With SevenNet-l3i5 (machine-learned potential), we obtain for Hf2ZrC2N (Cm) a Voigt–Reuss–Hill shear modulus of 140.6 GPa, an E_VRH of 351.6 GPa, a highest zone-center phonon frequency of the computed cell of 673.9 cm^-1, an enthalpy of mixing ΔH_mix from the P-3m1 end members Zr3C2N and Hf3C2N of 1.529 meV/atom, a VRH Poisson's ratio of 0.251 and a polycrystalline longitudinal elastic wave velocity v_l of 6.271 km/s. Calculations on Cd5ZnS2Se4 (P31m, trigonal) with MACE-MPA-0 (machine-learned potential) yield a Voigt–Reuss–Hill shear modulus of 15.49 GPa, an E_VRH of 41.73 GPa, an elastic constant C11 of 66.42 GPa, an elastic constant C12 of 37.80 GPa, an elastic constant C13 of 29.73 GPa and an elastic constant C33 of 80.88 GPa. Calculations on Zr3Pd2In (P4/mmm, tetragonal) with MACE-MPA-0 (machine-learned potential) yield a Voigt–Reuss–Hill shear modulus of 30.56 GPa, an E_VRH of 84.00 GPa, an elastic constant C11 of 136.0 GPa, an elastic constant C12 of 82.63 GPa, an elastic constant C13 of 108.3 GPa and an elastic constant C33 of 153.0 GPa. With PET-OMat-S (machine-learned potential), we obtain for RuCoCu2Al5 (Imm2) a Voigt–Reuss–Hill shear modulus of 13.99 GPa, an E_VRH of 40.06 GPa, a VRH Poisson's ratio of 0.431, a polycrystalline longitudinal elastic wave velocity v_l of 4.873 km/s, a speed of sound (shear waves, polycrystal) of 1.693 km/s and a θ_D from the mean sound velocity of 227.6 K. Calculations on Y5ScCu4 (P4/mmm) with PET-OMat-S (machine-learned potential) yield a Voigt–Reuss–Hill shear modulus of 29.15 GPa, an E_VRH of 75.15 GPa, an elastic constant C11 of 99.39 GPa, an elastic constant C12 of 41.94 GPa, an elastic constant C13 of 44.48 GPa and an elastic constant C33 of 76.85 GPa. With PET-OMat-S (machine-learned potential), we obtain for SrCa3Se4 (Imma) a Voigt–Reuss–Hill shear modulus of 30.68 GPa, an E_VRH of 75.19 GPa, a highest zone-center phonon frequency of the computed cell of 202.5 cm^-1, a VRH Poisson's ratio of 0.226, a polycrystalline longitudinal elastic wave velocity v_l of 4.703 km/s and a speed of sound (shear waves, polycrystal) of 2.800 km/s. Calculations on ordered Sn0.25Si0.75 (Cm, monoclinic) with PET-OMat-S (machine-learned potential) yield a Voigt–Reuss–Hill shear modulus of 33.61 GPa, an E_VRH of 84.22 GPa, a ΔE_mix vs. Cmcm Si and Cmcm Sn of 102.7 meV/atom, a VRH Poisson's ratio of 0.253, an estimated Vickers hardness (empirical correlation) of 5.075 GPa and a polycrystalline longitudinal elastic wave velocity v_l of 5.601 km/s. With EAM (force field), we obtain for Co2NiCu (P3m1, trigonal) a Voigt–Reuss–Hill shear modulus of 66.43 GPa, an E_VRH of 174.6 GPa, an elastic constant C11 of 260.7 GPa, an elastic constant C12 of 133.3 GPa, an elastic constant C13 of 84.48 GPa and an elastic constant C33 of 284.1 GPa. Calculations on ordered Rb0.75K0.25GaH (Pm, monoclinic) with SevenNet-l3i5+D3(BJ) (machine-learned potential) yield a Voigt–Reuss–Hill shear modulus of 11.43 GPa, an E_VRH of 30.52 GPa, a highest zone-center phonon frequency of the computed cell of 1488 cm^-1, an enthalpy of mixing ΔH_mix from the R-3m end members KGaH and RbGaH of 0.733 meV/atom, a VRH Poisson's ratio of 0.335 and a polycrystalline longitudinal elastic wave velocity v_l of 3.608 km/s. With SevenNet-0 (machine-learned potential), we obtain for Fe3Ni8 (C2/m, monoclinic) a Voigt–Reuss–Hill shear modulus of 53.89 GPa, an E_VRH of 146.2 GPa, a VRH Poisson's ratio of 0.356, a polycrystalline longitudinal elastic wave velocity v_l of 5.267 km/s, a speed of sound (shear waves, polycrystal) of 2.487 km/s and a θ_D from the mean sound velocity of 374.2 K. Calculations on Pd4NiPt4 (I4/mmm) with PET-OMat-S (machine-learned potential) yield a Voigt–Reuss–Hill shear modulus of 52.88 GPa, an E_VRH of 145.7 GPa, an elastic constant C11 of 299.3 GPa, an elastic constant C12 of 128.2 GPa, an elastic constant C13 of 174.9 GPa and an elastic constant C33 of 232.5 GPa. Calculations on MgFe6Ge4 (R-3m) with MACE-MPA-0 (machine-learned potential) yield a Voigt–Reuss–Hill shear modulus of 41.05 GPa, an E_VRH of 110.4 GPa, an elastic constant C11 of 198.9 GPa, an elastic constant C12 of 107.2 GPa, an elastic constant C13 of 60.76 GPa and an elastic constant C33 of 215.2 GPa. Calculations on NbW3 (Immm, orthorhombic) with PBEsol yield a Voigt–Reuss–Hill shear modulus of 129.8 GPa, an E_VRH of 338.4 GPa, a VRH Poisson's ratio of 0.304, a polycrystalline longitudinal elastic wave velocity v_l of 5.255 km/s, a speed of sound (shear waves, polycrystal) of 2.790 km/s and a θ_D from the mean sound velocity of 368.0 K. With MACE-MPA-0 (machine-learned potential), we obtain for TaAl6 (I4/mmm, tetragonal) a Voigt–Reuss–Hill shear modulus of 28.41 GPa, an E_VRH of 78.14 GPa, an elastic constant C11 of 167.9 GPa, an elastic constant C12 of 79.28 GPa, an elastic constant C13 of 74.91 GPa and an elastic constant C33 of 149.3 GPa. Calculations on Mg2V2O7 (C2/m, monoclinic) with SevenNet-0 (machine-learned potential) yield a Voigt–Reuss–Hill shear modulus of 34.26 GPa, an E_VRH of 91.85 GPa, a VRH Poisson's ratio of 0.341, a polycrystalline longitudinal elastic wave velocity v_l of 6.716 km/s, a speed of sound (shear waves, polycrystal) of 3.302 km/s and a θ_D from the mean sound velocity of 474.3 K. Calculations on ScGa2F9 (P-3m1, trigonal) with PBEsol yield a Voigt–Reuss–Hill shear modulus of 51.31 GPa, an E_VRH of 133.4 GPa, a highest zone-center phonon frequency of the computed cell of 673.4 cm^-1, a speed of sound (shear waves, polycrystal) of 3.874 km/s and a θ_D from the mean sound velocity of 529.7 K. Calculations on CaPt2In (P6_3/mmc, hexagonal) with SevenNet-0 (machine-learned potential) yield a Voigt–Reuss–Hill shear modulus of 20.98 GPa, an E_VRH of 58.19 GPa, an elastic constant C11 of 131.2 GPa, an elastic constant C12 of 95.66 GPa, an elastic constant C13 of 62.79 GPa and an elastic constant C33 of 95.65 GPa. With PET-OMat-S (machine-learned potential), we obtain for Sn3Ge3Se4Te2 (Cm) a Voigt–Reuss–Hill shear modulus of 15.89 GPa, an E_VRH of 40.51 GPa and a VRH Poisson's ratio of 0.275. Calculations on NbWMn4 (P-3m1, trigonal) with PET-OMat-S (machine-learned potential) yield a Voigt–Reuss–Hill shear modulus of 74.61 GPa, an E_VRH of 201.7 GPa, an elastic constant C11 of 332.5 GPa, an elastic constant C12 of 182.5 GPa, an elastic constant C13 of 170.1 GPa and an elastic constant C33 of 327.9 GPa. With PET-OMat-S (machine-learned potential), we obtain for MnCu2Zn6 (C2/m, monoclinic) (remark: not the ground state) a Voigt–Reuss–Hill shear modulus of 26.31 GPa, an E_VRH of 71.99 GPa, a VRH Poisson's ratio of 0.368, a polycrystalline longitudinal elastic wave velocity v_l of 4.056 km/s, a speed of sound (shear waves, polycrystal) of 1.853 km/s and a θ_D from the mean sound velocity of 259.0 K. Calculations on HfFeNi4 (R3m, rhombohedral) with PET-OMat-S (machine-learned potential) yield a Voigt–Reuss–Hill shear modulus of 77.39 GPa, an E_VRH of 202.7 GPa, a highest zone-center phonon frequency of the computed cell of 392.5 cm^-1, an enthalpy of mixing ΔH_mix from the F-43m end members HfFe5 and HfNi5 of 28.55 meV/atom, a VRH Poisson's ratio of 0.309 and a polycrystalline longitudinal elastic wave velocity v_l of 5.216 km/s. Calculations on Hf2GaN (R3m, rhombohedral) with PET-MAD-S 1.6 (machine-learned potential) yield a Voigt–Reuss–Hill shear modulus of 104.6 GPa, an E_VRH of 254.6 GPa, an elastic constant C11 of 289.9 GPa, an elastic constant C12 of 74.91 GPa, an elastic constant C13 of 84.20 GPa and an elastic constant C33 of 286.0 GPa. With PET-OMAD-S (machine-learned potential), we obtain for HfSc3Zn2Al6 (R3m, rhombohedral) a Voigt–Reuss–Hill shear modulus of 66.61 GPa, an E_VRH of 161.0 GPa, a highest zone-center phonon frequency of the computed cell of 451.9 cm^-1, an enthalpy of mixing ΔH_mix from the R-3m end members Sc2ZnAl3 and Hf2ZnAl3 of 8.294 meV/atom, a VRH Poisson's ratio of 0.209 and a polycrystalline longitudinal elastic wave velocity v_l of 6.074 km/s. Calculations on Ba2SrGaO (P4/mmm, tetragonal) with SevenNet-l3i5 (machine-learned potential) yield a Voigt–Reuss–Hill shear modulus of 15.22 GPa, an E_VRH of 38.73 GPa, an elastic constant C11 of 50.81 GPa, an elastic constant C12 of 13.23 GPa, an elastic constant C13 of 19.53 GPa and an elastic constant C33 of 48.97 GPa. With HSE06, we obtain for ordered Mg0.25Hg0.25Zn0.5Te (I-4, tetragonal) a Voigt–Reuss–Hill shear modulus of 18.55 GPa, an E_VRH of 48.63 GPa, an elastic constant C11 of 59.24 GPa, an elastic constant C12 of 35.30 GPa, an elastic constant C13 of 34.81 GPa and an elastic constant C33 of 57.36 GPa. With r2SCAN, we obtain for ScF3 (Pm-3m) a Voigt–Reuss–Hill shear modulus of 43.65 GPa, an E_VRH of 114.1 GPa, a VRH Poisson's ratio of 0.307, a polycrystalline longitudinal elastic wave velocity v_l of 7.812 km/s, a speed of sound (shear waves, polycrystal) of 4.125 km/s and a θ_D from the mean sound velocity of 539.3 K. Calculations on InGaNAs (P3m1) with SevenNet-0 (machine-learned potential) yield a Voigt–Reuss–Hill shear modulus of 23.48 GPa, an E_VRH of 62.89 GPa, an elastic constant C11 of 100.8 GPa, an elastic constant C12 of 52.29 GPa, an elastic constant C13 of 44.34 GPa and an elastic constant C33 of 102.3 GPa. Calculations on Rh4Co6NiRu (P-1, triclinic) with SevenNet-l3i5 (machine-learned potential) yield a Voigt–Reuss–Hill shear modulus of 80.55 GPa, an E_VRH of 216.7 GPa, a highest zone-center phonon frequency of the computed cell of 291.2 cm^-1, an enthalpy of mixing ΔH_mix from the C2/m end members Rh2Co3Ni and Rh2Co3Ru of -2.865 meV/atom, a VRH Poisson's ratio of 0.345 and a polycrystalline longitudinal elastic wave velocity v_l of 5.745 km/s. With MACE-MPA-0 (machine-learned potential), we obtain for Mg2HfTiP3N (C2/m) a Voigt–Reuss–Hill shear modulus of 57.95 GPa, an E_VRH of 144.5 GPa, a highest zone-center phonon frequency of the computed cell of 398.0 cm^-1, a VRH Poisson's ratio of 0.247, a polycrystalline longitudinal elastic wave velocity v_l of 6.017 km/s and a speed of sound (shear waves, polycrystal) of 3.488 km/s. With PET-OMat-S (machine-learned potential), we obtain for TaNiGa (I4mm, tetragonal) a Voigt–Reuss–Hill shear modulus of 61.69 GPa, an E_VRH of 165.8 GPa, an elastic constant C11 of 236.1 GPa, an elastic constant C12 of 139.2 GPa, an elastic constant C13 of 158.9 GPa and an elastic constant C33 of 204.4 GPa. With MACE-MPA-0 (machine-learned potential), we obtain for Sc2Ni3SnGe (Pm) a Voigt–Reuss–Hill shear modulus of 52.56 GPa, an E_VRH of 137.7 GPa, a highest zone-center phonon frequency of the computed cell of 279.9 cm^-1, an enthalpy of mixing ΔH_mix from the R3m end members Sc2Ni3Sn2 and Sc2Ni3Ge2 of 12.05 meV/atom, a VRH Poisson's ratio of 0.310 and a polycrystalline longitudinal elastic wave velocity v_l of 5.312 km/s. Calculations on Ba2TaO4 (I4/mmm) with SevenNet-0 (machine-learned potential) yield a Voigt–Reuss–Hill shear modulus of 38.37 GPa, an E_VRH of 99.23 GPa, an elastic constant C11 of 156.8 GPa, an elastic constant C12 of 35.25 GPa, an elastic constant C13 of 53.33 GPa and an elastic constant C33 of 123.5 GPa.